First-principles data

Compound & Symmetry & Case & Functional & Median free path (heat carriers) [nm] & Median speed (heat carriers) [km/s] & Median lifetime (heat carriers) [ps] \\
\hline
La2(CN2)NCl & Cmmm & at 300 K & r²SCAN & 15 & 2.4 & 6.9 \\
Cu2CdSiSe4 & I-42m, no. 121 & T/K = 300 & r²SCAN & 130 & 2.2 & 49 \\
Cr2WF8 & P-1 & at 300 K & r2SCAN+U & 9.3 & 2.5 & 3.6 \\
La4Al2O9 & P21/c & at 600 K & r²SCAN & 16 & 2.8 & 5.2 \\
Na2SiO3 & Cmc21 & at 300 K & r²SCAN & 20 & 3.5 & 5.1 \\
SnP2Se3S3 & R3, no. 146 & T/K = 600 & r2SCAN+rVV10 & 34 & 2.3 & 12 \\
manganese tetraboride (MnB4) & Pnnm, no. 58 & T/K = 600 & r²SCAN & 37 & 6.6 & 5.9 \\
Li3LaAs2 & P-3m1, no. 164 & T/K = 600 & r²SCAN & 9.9 & 2.7 & 3.9 \\
alpha-IrSn4 & - & T/K = 300 & r²SCAN & 75 & 2.1 & 27 \\
Sr6YCr(BO3)6 & R-3, no. 148 & T/K = 600 & r2SCAN+U & 11 & 3.0 & 2.7 \\
K2Mo2O7 & P-1 & at 300 K & r²SCAN & 4.6 & 1.9 & 2.3 \\
GdMnO3 & Pnma & at 300 K & r2SCAN+U & 37 & 2.8 & 12 \\